r2SCAN+rVV10 gives a vacuum-separated ZrO₂ (001) slab containing 6 cation planes and constructed from the non-centrosymmetric orthorhombic structure (space group Pca2_1) (c-axis polarization, 1×2 cell (53 Å²) containing 1 O vacancy and 1 Sr in place of Zr, the dopants in the outermost cation plane on the P− side, with 2 OH⁻ adsorbed on P+ and 2 H⁺ on P−) (remark: not checked against measurements) an average ECN of Sr of 5.3, a mean Sr–ligand bond length of 2.548 angstrom, an average Bader charge on the strontium atoms of 1.65 e, a smallest separation between strontium and a vacant oxygen site of 1.51 angstrom and a mean change in the vectors of bonds distant from the dopant sites of 0.01 angstrom.